Relaxed structures from a DFT study of an O vacancy near the interface of Al2O3 on In-terminated InAs(001)

They can include metastable forms and reference structures, such as a clean host or a free molecule. Learned potentials proposed many of the starting structures, and made any amorphous part.

A periodic cell (Al62As40H2In48O103, charge +2), relaxed in r2SCAN:
255
Lattice="12.2171 0 0 0 12.2171 0 -0.1269 -0.2775 28.9809" pbc="T T T"
O 8.182 8.156 0.024
In 2.679 0.36 0.269
In 6.254 8.795 0.397
In 8.923 6.236 0.598
In 11.909 9.185 0.764
In 9.288 11.802 0.799
In 6.03 3.314 0.984
As 1.447 4.331 1.378
As 4.409 7.365 1.567
As 1.506 10.753 1.809
As 10.727 1.441 1.895
As 4.426 1.5 1.908
As 7.348 10.608 1.998
As 10.568 7.475 2.178
As 7.64 4.742 2.339
In 0.092 5.863 3.241
In 3.015 9.025 3.173
In 2.835 3.07 3.317
In 9.185 2.948 3.495
In 5.827 6.176 3.535
In 8.961 9.093 3.499
In 0.001 12.164 3.488
In 5.923 12.165 3.513
As 1.516 7.503 4.776
As 7.555 1.442 4.928
As 4.38 4.494 4.932
As 10.753 4.479 4.915
As 4.428 10.517 4.886
As 10.613 10.602 4.909
As 1.483 1.5 4.958
As 7.463 7.596 5.025
In 12.148 8.986 6.346
In 5.989 2.972 6.419
In 9.094 5.989 6.365
In 2.968 12.096 6.419
In 12.148 2.942 6.515
In 2.933 6.047 6.482
In 5.982 9.122 6.53
In 9.075 12.102 6.457
As 4.517 1.383 7.942
As 7.565 4.472 7.906
As 10.613 7.486 7.915
As 1.428 10.545 7.887
As 10.589 1.411 7.977
As 1.444 4.479 8.007
As 4.517 7.514 8.002
As 7.552 10.61 8.017
In 2.997 9.097 9.443
In 12.116 12.047 9.432
In 6.029 -0.089 9.55
In 2.981 2.906 9.463
In 9.041 2.941 9.473
In 6.056 5.95 9.497
In 12.067 5.938 9.51
In 9.077 8.995 9.459
As 1.49 7.487 10.86
As 1.423 1.365 10.956
As 4.544 4.364 10.996
As 7.587 7.458 11.024
As 10.621 10.518 10.957
As 4.485 10.591 11.04
As 7.562 1.447 11.058
As 10.559 4.387 11.071
In 2.974 5.952 12.378
In 0.021 8.994 12.381
In 2.95 -0.066 12.546
In 12.096 2.795 12.541
In 6.004 8.97 12.504
In 9.11 12.061 12.469
In 6.011 2.888 12.65
In 9.106 5.971 12.623
As 1.449 4.418 13.915
As 10.839 7.472 13.924
As 7.512 10.592 13.926
As 4.395 7.456 13.956
As 1.419 10.553 13.985
As 10.686 1.18 14.154
As 4.466 1.333 14.204
As 7.487 4.483 14.191
In 9.219 9.109 15.186
In 8.802 2.52 15.32
In 3.156 3.225 15.449
In 0.049 5.907 15.514
In 2.934 9.112 15.531
In 5.762 5.909 15.64
H 8.255 7.645 15.696
In 12.012 11.648 15.733
In 5.899 11.8 15.668
O 7.24 1.242 15.952
O 4.751 10.008 16.16
O 11.013 9.874 16.28
O 4.017 4.905 16.494
O 10.974 5.032 16.755
O 1.403 6.641 17.034
O 6.394 7.414 16.989
O 1.237 0.013 17.216
O 3.772 7.618 17.214
Al 5.181 8.652 17.218
O 2.269 2.616 17.256
O 8.307 9.706 17.288
O 8.992 2.584 17.372
Al 3.052 6.004 17.535
O 1.761 9.558 17.481
O 9.805 7.665 17.605
Al 7.992 7.947 17.574
Al 7.28 1.273 17.709
O 8.21 5.292 17.741
Al 9.868 5.887 17.703
O 11.441 1.617 17.768
O 6.029 -0.005 17.897
Al 0.907 1.611 17.904
Al 10.782 9.143 17.86
Al 1.377 8.01 18.169
O 8.649 0.386 18.445
Al 1.877 11.079 18.378
Al 8.275 3.729 18.477
Al 8.666 10.874 18.527
O 6.768 2.758 18.599
O 5.772 9.511 18.595
Al 9.97 1.664 18.684
Al 2.878 3.112 18.837
O 10.425 10.604 18.809
Al 5.133 11.121 18.918
O 3.457 11.359 18.922
O 2.626 4.853 18.966
O 12.039 8.44 18.955
O 5.515 5.105 19.351
O 2.403 7.336 19.433
O 7.651 7.589 19.368
O 10.027 5.812 19.455
O 1.583 2.117 19.573
O 4.252 2.477 19.755
O 9.193 2.992 19.831
Al 5.736 3.472 19.802
Al 6.373 6.444 19.916
O 0.789 11.497 19.867
O 8.04 10.177 19.983
Al 11.197 11.479 20.128
Al 6.584 9.099 20.206
O 10.621 0.904 20.297
Al 1.968 5.713 20.437
O 0.241 6.185 20.386
O 5.297 7.764 20.394
O 11.56 3.384 20.496
Al 11.145 5.039 20.542
Al 3.59 7.848 20.618
Al 11.667 7.823 20.607
Al 9.034 6.62 20.72
O 5.542 10.67 20.722
Al 0.876 2.808 21.037
O 9.907 8.14 20.963
Al 4.274 1.476 21.288
Al 10.127 2.385 21.317
O 7.459 6.024 21.285
O 2.974 9.345 21.297
Al 1.503 -0.067 21.401
Al 8.958 9.697 21.44
O 3.274 0.008 21.51
O 5.975 0.895 21.458
O 6.335 3.388 21.476
O 10.633 10.505 21.516
O 1.69 4.273 21.604
O 3.152 6.444 21.594
Al 4.079 10.62 21.842
O 10.136 5.588 21.859
O 7.317 8.818 21.977
O 0.808 1.402 22.099
O 0.299 8.268 22.06
Al 6.627 11.591 22.165
O 8.797 1.652 22.291
Al 7.099 2.006 22.407
O 8.328 11.101 22.401
O 3.84 2.634 22.49
O 0.84 10.919 22.463
Al 1.685 9.333 22.573
O 10.917 3.016 22.935
Al 5.181 3.569 22.905
Al 7.158 5.59 22.95
O 5.36 5.275 23.101
Al 4.025 6.438 23.125
Al 11.418 10.793 23.086
O 5.337 10.877 23.111
O 4.761 7.981 23.262
Al 1.482 4.672 23.365
Al 8.976 0.203 23.462
O 10.842 0.226 23.495
O 8.438 4.553 23.484
O 0.109 5.717 23.502
Al 6.432 8.401 23.477
Al 12.035 1.755 23.632
Al 10.417 5.02 23.561
O 2.968 10.493 23.595
O 7.112 0.531 23.681
Al 12.074 7.54 23.779
O 6.431 2.841 23.924
O 1.833 8.277 23.988
O 7.182 6.902 24.135
O 1.036 3.205 24.196
O 2.778 5.693 24.185
O 11.505 9.41 24.212
O 10.415 6.842 24.303
Al 4.262 11.449 24.342
O 4.436 0.847 24.85
Al 8.266 3.737 25.02
O 6.449 9.301 25.04
Al 2.638 9.536 25.137
O 8.891 11.501 25.05
Al 6.417 1.389 25.151
O 0.522 1.054 25.264
O 10.005 4.255 25.302
Al 2.259 6.878 25.462
Al 7.43 10.637 25.603
O 8.134 2.125 25.782
Al 1.237 2.639 25.84
O 0.528 7.562 25.794
O 4.135 10.456 25.786
Al 7.162 6.551 25.92
O 3.41 8.127 25.941
Al 10.249 6.944 26.022
Al 11.92 9.416 25.958
O 1.315 10.355 26.03
O 7.16 4.743 26.076
O 6.396 11.949 26.203
Al 5.092 8.653 26.281
Al 4.011 1.614 26.406
O 5.535 2.425 26.37
Al 0.551 -0.249 26.462
O 11.265 11.073 26.509
O 2.734 2.662 26.609
O 8.63 7.212 26.567
Al 9.579 11.349 26.698
Al 10.831 4.116 26.831
O 5.802 7.157 26.76
O 10.691 8.477 26.844
O 0.16 3.34 27.002
O 2.057 5.887 26.987
O 8.358 10.06 26.98
O 11.186 5.826 27.108
Al 5.043 11.251 27.109
Al 6.208 3.76 27.237
Al 0.5 6.678 27.397
Al 8.621 2.011 27.528
O 3.967 0.28 27.638
Al 9.096 8.679 27.78
O 5.397 9.683 27.772
O 9.08 0.347 27.854
O 10.061 2.941 27.888
O 0.909 0.565 28.003
H 8.9 5.077 28.124
O 7.253 2.775 28.319
O 5.019 4.315 28.421
In 3.157 5.308 28.727
O 0.777 7.649 28.74
In 11.986 2.279 28.866
O 10.077 9.862 28.903

A periodic cell (Al62As40H2In48O103, charge +2), relaxed in r2SCAN:
255
Lattice="12.2171 0 0 0 12.2171 0 -0.1269 -0.2775 28.9809" pbc="T T T"
O 8.13 8.153 0.009
In 2.68 0.34 0.237
In 6.222 8.84 0.399
In 8.881 6.239 0.581
In 11.88 9.165 0.76
In 9.27 11.804 0.794
In 6.003 3.318 0.94
As 1.432 4.337 1.385
As 4.399 7.373 1.564
As 1.484 10.747 1.79
As 10.699 1.442 1.906
As 4.407 1.501 1.879
As 7.332 10.621 2.009
As 10.527 7.465 2.175
As 7.609 4.729 2.32
In 0.071 5.868 3.229
In 2.988 9.027 3.164
In 2.82 3.065 3.305
In 9.159 2.955 3.498
In 5.815 6.173 3.527
In 8.942 9.092 3.5
In -0.007 12.162 3.478
In 5.895 12.18 3.506
As 1.495 7.505 4.774
As 7.535 1.443 4.93
As 4.365 4.491 4.926
As 10.737 4.484 4.913
As 4.409 10.522 4.88
As 10.6 10.605 4.905
As 1.471 1.502 4.956
As 7.446 7.593 5.026
In 12.137 8.995 6.345
In 5.977 2.979 6.419
In 9.087 5.996 6.366
In 2.958 12.103 6.42
In 12.139 2.952 6.513
In 2.922 6.05 6.473
In 5.97 9.13 6.522
In 9.064 12.107 6.454
As 4.508 1.391 7.948
As 7.56 4.474 7.906
As 10.607 7.494 7.92
As 1.421 10.551 7.89
As 10.582 1.415 7.974
As 1.435 4.491 8.012
As 4.509 7.519 7.995
As 7.543 10.612 8.018
In 2.995 9.101 9.439
In 12.111 12.055 9.434
In 2.977 2.92 9.467
In 9.043 2.947 9.471
In 6.056 5.961 9.488
In 12.072 5.963 9.521
In 9.078 9.007 9.464
In 6.021 -0.085 9.551
As 1.486 7.523 10.884
As 1.422 1.373 10.956
As 4.539 4.393 10.996
As 7.588 7.463 11.026
As 10.628 10.523 10.971
As 4.478 10.592 11.05
As 7.567 1.444 11.056
As 10.565 4.396 11.069
In 2.975 5.983 12.389
In 0.056 9.056 12.432
In 12.097 2.802 12.541
In 5.994 8.96 12.503
In 9.119 12.068 12.477
In 2.921 -0.081 12.552
In 6.02 2.907 12.621
In 9.129 5.99 12.619
As 1.465 4.421 13.912
As 10.894 7.464 13.927
As 7.543 10.552 13.924
As 4.384 7.478 13.997
As 1.381 10.642 14.089
As 10.721 1.169 14.157
As 4.459 1.353 14.163
As 7.509 4.481 14.165
In 9.299 9.109 15.187
In 8.84 2.529 15.285
In 3.148 3.21 15.453
In 0.103 5.912 15.54
In 5.776 5.863 15.612
In 2.928 9.166 15.567
In 5.91 11.83 15.562
H 8.356 7.617 15.692
O 7.282 1.25 15.907
In 12.01 11.756 15.953
O 11.106 9.872 16.303
O 4.727 10.055 16.275
O 4.035 4.872 16.497
O 11.089 4.985 16.806
O 6.458 7.383 16.901
O 1.451 6.651 17.07
Al 5.233 8.593 17.173
O 1.516 -0.004 17.314
O 9.11 2.539 17.342
O 2.24 2.654 17.274
O 3.832 7.579 17.278
O 8.436 9.656 17.258
Al 3.096 5.985 17.54
Al 8.056 7.89 17.529
O 9.88 7.612 17.614
O 1.844 9.54 17.553
Al 7.284 1.249 17.657
O 11.504 1.294 17.709
O 8.285 5.23 17.656
Al 9.935 5.838 17.703
O 5.953 0.048 17.779
Al 10.832 9.109 17.867
Al 0.978 1.548 17.955
Al 1.424 7.996 18.233
O 8.631 0.331 18.404
Al 8.352 3.684 18.433
O 6.814 2.747 18.542
O 5.956 9.445 18.492
Al 8.761 10.825 18.502
Al 1.987 11.015 18.497
Al 10.002 1.567 18.651
Al 5.268 11.025 18.745
Al 2.869 3.158 18.846
O 10.513 10.608 18.788
O 2.641 4.891 18.994
O 12.08 8.443 18.994
O 5.543 5.101 19.306
O 7.684 7.519 19.329
O 3.589 11.022 19.251
O 10.015 5.727 19.458
O 2.414 7.376 19.54
O 1.589 2.14 19.596
O 4.262 2.504 19.72
Al 5.772 3.466 19.747
O 9.209 2.902 19.795
Al 6.37 6.436 19.92
O 8.171 10.072 19.927
O 0.841 11.502 19.878
Al 6.682 9.062 20.146
Al 11.242 11.435 20.151
O 10.656 0.864 20.277
O 0.246 6.191 20.413
O 5.314 7.796 20.37
O 11.557 3.371 20.471
Al 1.985 5.742 20.479
O 5.765 10.724 20.532
Al 11.163 5.033 20.565
Al 9.049 6.591 20.705
Al 11.714 7.842 20.661
Al 3.618 7.859 20.728
O 9.94 8.099 20.972
Al 0.864 2.827 21.062
Al 4.087 10.785 21.201
Al 4.258 1.561 21.285
Al 10.122 2.348 21.301
O 7.465 6.004 21.273
Al 1.464 -0.026 21.439
O 3.213 0.126 21.441
O 5.923 0.897 21.439
O 6.333 3.371 21.437
O 3.022 9.379 21.393
Al 8.978 9.657 21.444
O 10.628 10.474 21.53
O 1.674 4.286 21.626
O 3.199 6.412 21.644
O 10.14 5.574 21.87
O 7.33 8.777 21.929
O 0.778 1.429 22.122
O 0.349 8.289 22.11
Al 6.554 11.556 22.145
O 8.774 1.605 22.261
Al 7.079 1.967 22.362
O 0.793 10.927 22.408
O 8.281 11.065 22.356
O 3.82 2.705 22.489
Al 1.742 9.393 22.695
O 5.066 10.866 22.807
O 10.891 2.992 22.912
Al 5.21 3.569 22.894
Al 7.191 5.581 22.943
O 5.404 5.258 23.13
Al 11.416 10.779 23.104
Al 4.041 6.388 23.193
O 4.774 7.922 23.337
Al 8.947 0.157 23.42
Al 1.485 4.65 23.402
Al 6.447 8.37 23.436
O 10.816 0.211 23.471
O 8.445 4.519 23.47
O 0.117 5.702 23.528
O 7.052 0.441 23.646
Al 11.99 1.743 23.648
Al 10.421 5.025 23.573
Al -0.099 7.537 23.814
O 2.664 10.533 23.831
O 6.438 2.78 23.88
O 7.25 6.904 24.099
O 1.836 8.201 24.053
O 0.992 3.183 24.214
O 2.787 5.645 24.234
Al 4.143 11.356 24.186
O 10.432 6.845 24.317
O 11.548 9.425 24.257
O 4.428 0.732 24.795
O 6.47 9.345 24.93
Al 8.267 3.7 25
O 8.89 11.499 25.022
Al 6.385 1.331 25.113
O 0.466 1.026 25.287
O 10.005 4.229 25.293
Al 2.576 9.526 25.289
Al 2.242 6.868 25.485
Al 7.428 10.641 25.565
O 4.209 10.38 25.699
O 8.116 2.09 25.752
O 0.496 7.549 25.847
Al 1.194 2.606 25.855
Al 7.175 6.525 25.876
O 7.145 4.711 26.035
Al 10.253 6.94 26.036
Al 11.897 9.408 26.021
O 3.358 8.113 26.055
Al 5.074 8.652 26.207
O 1.284 10.314 26.241
O 6.423 11.955 26.209
Al 3.976 1.539 26.324
O 5.482 2.395 26.295
O 11.225 11.072 26.523
Al 0.513 11.959 26.515
O 2.707 2.585 26.579
O 5.785 7.145 26.63
O 8.623 7.188 26.565
Al 9.545 11.356 26.681
Al 10.807 4.098 26.836
O 10.669 8.464 26.886
O 8.347 10.049 26.946
O 0.139 3.328 27.024
O 2.028 5.848 26.999
Al 5.046 11.222 27.037
O 11.159 5.803 27.126
Al 6.155 3.728 27.173
Al 0.48 6.64 27.429
Al 8.585 1.995 27.505
O 3.927 0.213 27.571
O 5.413 9.663 27.723
Al 9.059 8.673 27.778
O 9.049 0.337 27.851
O 10.021 2.926 27.882
O 0.871 0.575 28.04
H 8.856 5.057 28.122
O 7.198 2.751 28.267
O 4.988 4.304 28.373
In 3.145 5.319 28.731
O 0.747 7.574 28.802
In 11.956 2.283 28.89
O 10.036 9.845 28.922

A periodic cell (Al62As40H2In48O103, charge +2), relaxed in r2SCAN:
255
Lattice="12.2171 0 0 0 12.2171 0 -0.1269 -0.2775 28.9809" pbc="T T T"
In 3.285 5.473 0.023
In 2.66 0.244 0.29
In 6.255 8.863 0.501
In 8.921 6.199 0.578
In 11.926 9.042 0.618
In 9.339 11.771 0.775
In 6.056 3.268 1.003
As 1.399 4.246 1.471
As 4.439 7.365 1.638
As 1.456 10.648 1.784
As 10.748 1.432 1.874
As 4.406 1.471 1.894
As 7.387 10.642 2.029
As 10.576 7.444 2.148
As 7.655 4.725 2.333
In 2.986 9 3.217
In 0.06 5.838 3.284
In 2.845 3.012 3.368
In 9.195 2.92 3.492
In 9.004 9.067 3.497
In 0.009 12.121 3.461
In 5.892 12.166 3.527
In 5.864 6.157 3.576
As 1.5 7.47 4.808
As 7.555 1.425 4.929
As 10.742 4.442 4.945
As 4.395 4.472 4.947
As 4.428 10.493 4.9
As 10.621 10.593 4.916
As 1.476 1.441 4.973
As 7.497 7.59 5.039
In 6 2.954 6.439
In 9.099 5.97 6.396
In 12.146 8.976 6.37
In 2.974 12.067 6.449
In 12.156 2.906 6.533
In 2.941 6.022 6.503
In 5.996 9.104 6.543
In 9.077 12.089 6.468
As 7.564 4.46 7.929
As 10.617 7.473 7.935
As 1.431 10.526 7.913
As 4.522 1.368 7.955
As 10.589 1.391 7.997
As 1.447 4.454 8.019
As 4.525 7.499 8.012
As 7.556 10.6 8.03
In 2.99 2.892 9.485
In 9.05 2.933 9.492
In 6.056 5.94 9.525
In 12.074 5.923 9.524
In 9.082 8.987 9.48
In 3.009 9.081 9.464
In 12.124 12.034 9.459
In 6.036 12.121 9.569
As 1.493 7.474 10.869
As 1.433 1.356 10.978
As 4.546 4.354 11.02
As 7.591 7.453 11.041
As 10.627 10.508 10.979
As 7.564 1.447 11.073
As 10.563 4.381 11.089
As 4.49 10.586 11.055
In 2.964 5.939 12.397
In 0.034 8.984 12.402
In 6.012 8.972 12.523
In 9.117 12.066 12.481
In 2.967 -0.066 12.576
In 12.104 2.791 12.559
In 9.112 5.971 12.646
In 6.021 2.887 12.681
As 1.44 4.414 13.944
As 10.851 7.465 13.945
As 7.516 10.606 13.935
As 4.389 7.456 13.952
As 1.419 10.559 13.998
As 10.683 1.189 14.17
As 4.483 1.333 14.237
As 7.488 4.496 14.22
In 9.238 9.134 15.185
In 8.813 2.541 15.353
In 3.161 3.23 15.471
In 2.946 9.118 15.533
In 0.04 5.897 15.557
In 5.736 5.921 15.654
H 8.283 7.677 15.704
In 5.934 11.81 15.714
In 12.022 11.675 15.754
O 7.256 1.268 15.997
O 4.769 10.017 16.148
O 11.033 9.882 16.277
O 4.012 4.909 16.523
O 10.979 5.076 16.846
O 1.419 6.645 17.032
O 6.411 7.445 16.953
O 1.264 0.025 17.21
O 3.793 7.617 17.202
Al 5.187 8.667 17.214
O 2.28 2.628 17.276
O 8.298 9.763 17.272
O 9.039 2.604 17.399
O 1.79 9.563 17.491
Al 3.06 6.016 17.583
O 9.796 7.702 17.638
Al 7.991 8.008 17.569
Al 7.328 1.287 17.756
O 11.488 1.637 17.773
O 8.226 5.311 17.833
Al 9.869 5.936 17.788
O 6.105 -0.02 17.937
Al 0.948 1.61 17.945
Al 10.805 9.157 17.86
Al 1.384 8.014 18.16
Al 1.918 11.094 18.368
O 8.708 0.41 18.473
Al 8.343 3.737 18.528
Al 8.688 10.897 18.538
O 5.731 9.504 18.62
Al 10.033 1.681 18.709
O 6.851 2.764 18.673
Al 2.919 3.119 18.844
O 10.452 10.613 18.803
O 12.049 8.423 18.945
O 3.5 11.43 18.869
O 2.628 4.849 19.008
Al 5.164 11.133 18.951
O 5.5 5.116 19.313
O 7.609 7.655 19.325
O 2.428 7.31 19.397
O 10.058 5.847 19.542
O 1.65 2.113 19.619
O 4.327 2.454 19.67
Al 5.762 3.496 19.809
Al 6.413 6.443 19.839
O 0.823 11.507 19.842
O 9.316 3.039 19.856
O 8.064 10.177 19.981
Al 11.232 11.477 20.126
Al 6.611 9.087 20.2
O 10.693 0.91 20.302
O 0.239 6.164 20.421
O 5.323 7.73 20.441
Al 1.967 5.723 20.476
O 11.667 3.362 20.589
Al 11.165 4.988 20.575
Al 11.667 7.811 20.599
Al 3.609 7.861 20.569
O 5.584 10.691 20.746
Al 9.096 6.567 20.872
O 9.919 8.11 21.014
Al 1.012 2.824 21.12
Al 4.304 1.426 21.188
O 7.496 5.927 21.189
O 3.023 9.367 21.231
Al 1.542 -0.049 21.378
Al 10.206 2.366 21.361
Al 8.967 9.694 21.446
O 3.309 -0.028 21.464
O 6.015 0.997 21.485
O 6.295 3.485 21.521
O 10.622 10.522 21.502
O 3.101 6.535 21.625
O 1.756 4.328 21.683
O 7.389 8.732 21.942
Al 4.122 10.612 21.871
O 10.139 5.446 21.958
O 0.302 8.306 22.004
O 0.863 1.397 22.141
O 8.841 1.614 22.248
Al 6.644 11.71 22.196
O 3.653 2.593 22.28
O 0.846 10.942 22.412
O 8.301 11.076 22.423
Al 1.692 9.357 22.475
Al 7.183 2.211 22.567
Al 7.039 5.224 22.729
Al 4.952 3.492 22.858
O 11.013 3.025 23.029
O 5.245 5.21 22.967
Al 4.039 6.474 23.091
Al 11.437 10.796 23.061
O 5.369 10.95 23.144
Al 9.002 0.193 23.44
O 8.05 3.942 23.356
O 4.841 7.96 23.38
Al 6.571 8.189 23.402
O 10.87 0.229 23.498
Al 1.661 4.671 23.471
O 2.976 10.447 23.546
Al 10.777 5.051 23.601
O 0.292 5.716 23.57
O 7.188 0.608 23.705
Al 12.092 1.714 23.664
O 1.821 8.29 23.846
O 7.258 6.594 23.926
Al 0.062 7.583 23.873
O 5.978 2.663 23.955
O 11.484 9.466 24.201
O 1.194 3.196 24.265
O 3.046 5.594 24.318
O 10.539 6.825 24.257
Al 4.212 11.378 24.353
O 4.31 0.742 24.957
Al 8.341 3.676 25.041
O 6.603 9.074 24.995
O 8.911 11.434 25.017
Al 6.306 1.312 25.141
Al 2.521 9.363 25.092
O 10.002 4.333 25.219
O 0.529 1.046 25.3
Al 7.458 10.532 25.526
Al 7.104 6.367 25.707
O 4.188 10.268 25.708
O 8.11 2.092 25.781
O 0.436 7.742 25.754
Al 1.306 2.589 25.896
Al 3.505 6.345 25.903
Al 11.866 9.401 25.948
Al 10.24 6.954 25.963
O 3.345 8.069 25.987
Al 5.075 8.582 26.025
O 1.317 10.356 26
O 7.164 4.617 26.075
O 5.377 6.742 26.119
O 6.358 11.797 26.11
O 8.521 7.116 26.416
Al 4.001 1.438 26.548
O 5.539 2.229 26.527
Al 0.555 11.926 26.466
O 11.256 11.051 26.572
Al 9.56 11.323 26.669
O 2.737 2.501 26.793
Al 10.879 4.156 26.774
O 10.545 8.492 26.811
O 0.203 3.359 26.992
O 11.33 5.846 26.953
O 8.315 10.062 26.991
O 2.346 5.774 27.099
Al 5.067 11.035 27.065
Al 0.722 6.699 27.151
Al 6.222 3.639 27.258
Al 8.641 1.981 27.507
O 5.488 9.413 27.625
O 3.992 0.024 27.697
O 9.091 0.32 27.843
O 10.093 2.924 27.769
Al 9.012 8.648 27.756
O 0.905 0.513 28.024
H 9.118 5.107 28.089
O 7.32 2.759 28.364
O 5.048 4.286 28.429
O 0.856 7.563 28.61
In 11.99 2.248 28.81
O 7.936 7.766 28.89
O 10.012 9.746 28.956
